First-principles data

| crystal | space group | system | method | remark | result |
|---|---|---|---|---|---|
| Rh2Si | Pnma | (102)-oriented surface, outer planes as cut: Rh/Rh/Si/Si at depths of 0.0/0.5/0.7/0.9 Å, axes: 5.5 × 3.9 × 7.4 Å | r2SCAN+rVV10//rev-vdW-DF2 | not checked against measurements | work function Φ 4.8 eV |
| bare Cu(111) substrate | - | ordered monolayer of the phosphonic acid C12H27O3P (R-PO(OH)2 → RPO3H* + ½ H2, R = dodecyl), 5.21 molecules per nm², 2 per cell | r2SCAN+rVV10 on rev-vdW-DF2 geometries | not checked against measurements | average reaction energy per adsorbate (uncoated surface and gas as reference, negative = favourable) -2.57 eV; work function Φ of the uncoated substrate 4.95 eV |
| Ti5Ge3 | P63/mcm | r2SCAN structure | PBEsol | - | Sharvin conductance per unit area through the (0001) plane 0.383 ×10¹⁵ S/m²; Sharvin conductance per unit area through the (10-10) plane 0.267 ×10¹⁵ S/m²; Sharvin conductance per unit area through the (11-20) plane 0.268 ×10¹⁵ S/m²; Sharvin conductance per unit area through the (10-11) plane 0.360 ×10¹⁵ S/m² |
| SiOCH model surface of methylated a-SiO2 (2.8 Si-CH3/nm², 1.4 OH/nm²) | - | reaction O-H* + BuCHCH2 → O-(BuCHCH2·H)* (BuCHCH2 = 1-hexene), 1.45 nm² cell, gas at 10 Pa | transition-state theory on optB88-vdW//r2SCAN+rVV10 | r2SCAN+rVV10 missed its lab check on sticking probabilities; one patch of a glass that a learned potential made; the slab may have a lower form | log10 of the net rate per site in s⁻¹ at 150 °C, ignoring competing reactions -11.7; log10 of the net rate per site in s⁻¹ at 250 °C, ignoring competing reactions -9.7; log10 of the net rate per site in s⁻¹ at 350 °C, ignoring competing reactions -8.4; log10 of the net rate per site in s⁻¹ at 450 °C, ignoring competing reactions -7.6 |
| amorphous indium gallium zinc oxide with an atomic ratio of In:Ga:Zn = 4:2:3 | - | O atom (bonded to 2 In and 2 Zn; 3.19 Å from the defect) at an O vacancy (charge +2; the missing O was bonded to 2 In and 1 Ga; nearest metals In at 2.3 Å, In at 2.3 Å, Ga at 2.4 Å, Zn at 2.6 Å and Zn at 3.4 Å) | r2SCAN | such values missed their lab check; a learned potential made the glass | electric quadrupole coupling constant C_Q of the O-17 nucleus -2.05 MHz; quadrupolar asymmetry 0.77 |
| one Ni atom on free-standing pristine monolayer h-BN, at 6% biaxial tension | - | where it lands, in a periodic sheet of 72 atoms | HSE06+rVV10 on r2SCAN+rVV10 geometries | - | energy of the highest occupied state referenced to the atom-side vacuum level -5.27 eV; energy of the lowest unoccupied state referenced to the atom-side vacuum level -2.22 eV |
| CH4(ads) on CoSi2(110) with Co/Si termination | - | - | r2SCAN+rVV10//rev-vdW-DF2 | the same calculation in rev-vdW-DF2 missed its lab check on binding energies | harmonic Gibbs free energy of adsorption at 10 Pa and 200 °C 0.61 eV; harmonic Gibbs free energy of adsorption at 10 Pa and 300 °C 0.76 eV; harmonic Gibbs free energy of adsorption at 10 Pa and 400 °C 0.91 eV |
| an isolated pair of neutral Kr and Zr atoms | - | lowest electronic state found | scalar-relativistic r2SCAN | - | gap from the lowest to the next electron configuration found with the atoms 1 Å apart 0.18 eV; gap from the lowest to the next electron configuration found with the atoms 1.1 Å apart 0.36 eV; gap from the lowest to the next electron configuration found with the atoms 1.2 Å apart 0.17 eV; gap from the lowest to the next electron configuration found with the atoms 1.3 Å apart 0.70 eV; gap from the lowest to the next electron configuration found with the atoms 1.4 Å apart 0.67 eV; gap from the lowest to the next electron configuration found with the atoms 1.5 Å apart 0.41 eV |
| bare Mo(110) | - | reaction [C6H5N]H* + MoO2Cl2 → [C6H5N]MoO2Cl* + HCl at a full inhibitor layer of aniline (bound by aniline → C6H6N* + ½ H2; 2.6 per nm²), 1.54 nm² cell, gas at 10 Pa | transition-state theory on rev-vdW-DF2//r2SCAN+rVV10 | not checked against measurements; the adsorbed precursor is ionized, so this holds only at about one per cell; with estimated vibrations | Arrhenius Ea of the reaction from the adsorbed state at 400 °C 1.57 eV; log10 of the rate constant from the adsorbed state in s⁻¹ at 400 °C -0.3 |
| amorphous Ta2O5 with 4.7 OH/nm² | - | reaction C4H10O3P* + H2 → BuPO3H2 + H* at a full inhibitor layer of butylphosphonic acid (bound by BuPO3H2 + OH* → PC4H10O3* + H2O; 4.7 per nm²), 1.27 nm² cell, gas at 10 Pa | transition-state theory on ωB97M-V//r2SCAN+rVV10 | r2SCAN+rVV10 missed its lab check on layers' densities and losses; one patch of a glass that a learned potential made; the reference surface relaxed to a lower form; the slab has a lower form | Arrhenius Ea of the reaction from the adsorbed state at 250 °C 1.10 eV; log10 of the rate constant from the adsorbed state in s⁻¹ at 250 °C 0.7; log10 of the reverse rate constant in s⁻¹ at 250 °C 12.0; Arrhenius activation energy for desorption of the gaseous product at 250 °C 1.99 eV; common logarithm of k_des in s⁻¹ for the volatile product at 250 °C 2.2; base-10 logarithm of the reactive sticking coefficient, 250 °C -21.5 |
| am-In2O3 | - | O atom (bonded to 3 In; 2.97 Å from the defect) at an O vacancy (charge +2; the missing O was bonded to 4 In; nearest metals In at 2.0 Å, In at 2.4 Å, In at 2.5 Å, In at 2.7 Å and In at 3.2 Å) | r2SCAN | such values missed their lab check; a learned potential made the glass; includes a lasting rearrangement of the glass | electric quadrupole coupling constant C_Q of the O-17 nucleus 5.01 MHz; quadrupolar asymmetry 0.46 |
| solid Zn2(C8H18NO)2(Et)2 (C8H18NO has SMILES CC(CC(C)(C)[O-])N(C)C) | - | molecular crystal, space group P-1, 1 formula unit per primitive cell | r2SCAN-D4//rev-vdW-DF2 | the same calculation in rev-vdW-DF2 missed its lab check on differences between like compounds; melting and decomposition are ignored; this method overstates metal-organics' vapor pressures, on average over tenfold | log₁₀(P_sat/Pa) at 25 °C -3.3; log₁₀(P_sat/Pa) at 125 °C 2.1; log₁₀(P_sat/Pa) at 175 °C 3.8; log₁₀(P_sat/Pa) at 225 °C 5.2; T_sub at a vapor pressure of 1 Torr 399 K |